Computed values

Within r2SCAN+rVV10, the rhombohedral Al6Ge5(10-11)/monoclinic Mg3P2O8(011) interface is found to have a work of separation of 0.71 J/m², a shortest distance across of 1.84 Å and an interface dipole of -0.21 eV.
a crystalline Mo3NbN4 gate electrode on a-Al2O3, interfacial oxygen 2 nm⁻² was studied in r2SCAN with HSE06 band edges (remark: a learned potential made the glass; doubtful), where its hole barrier equals 4.015 eV.
Cmcm Ta3N5(001) on Cmce P(010) was studied in r2SCAN+rVV10 with HSE06 band edges, where its valence offset (film less substrate) equals -0.85 eV and its conduction offset (film less substrate) equals 1.00 eV.
the cubic NaF(100)/cubic SrZrO3(100) heterojunction was studied in r2SCAN+rVV10 with HSE06 band edges, where its valence offset (film less substrate) equals -3.12 eV and its conduction offset (film less substrate) equals 0.87 eV.
the rhombohedral LaAlO3(11-20)/cubic CdSe(110) interface was studied in r2SCAN+rVV10, where its work of separation equals 0.74 J/m², its shortest distance across equals 2.22 Å and its interface dipole equals -0.41 eV.
the cubic CdTe(110)/chalcopyrite-type ZnSnSb2(110) interface was studied in r2SCAN+rVV10, where its work of separation equals 0.96 J/m², its shortest distance across equals 2.65 Å and its interface dipole equals -0.02 eV.
Within r2SCAN+rVV10, Fd-3m HfW2(100) on C2/m Gd3BiO3(100) (remark: this method failed a lab check: work of separation) is found to have a work of separation of 2.13 J/m².
Ag(111) in contact with anti-rutile-type Ti2N(110) was studied in r2SCAN+rVV10, where its work of separation equals 2.38 J/m², its work of adhesion (at most twice the metal's surface energy) equals 2.38 J/m², its contact angle equals 23 degrees and its spacing equals 1.88 Å.
a crystalline MoTa gate electrode on a-HfSiO4, interfacial oxygen 7 nm⁻² was studied in r2SCAN with HSE06 band edges (remark: a learned potential made the glass; doubtful), where its hole barrier equals 4.211 eV.
the orthorhombic AlInN2(110) [wurtzite (10-10)]/trigonal SrZn2As2(10-11) heterojunction was studied in r2SCAN+rVV10 with HSE06 band edges, where its valence offset (film less substrate) equals -1.88 eV and its conduction offset (film less substrate) equals -0.45 eV.
Within r2SCAN, an Al3Mn gate electrode on a-SiO2 (remark: a learned potential made the glass) is found to have an effective work function of 3.876 eV, a work function of the parted electrode of 4.215 eV and a unrelaxed work of separation of 0.594 J/m².
amorphous BeO on 4H-SiC was studied in dielectric-dependent PBE0 (remark: a learned potential made the glass), where its calculated insulator gap equals 8.334 eV.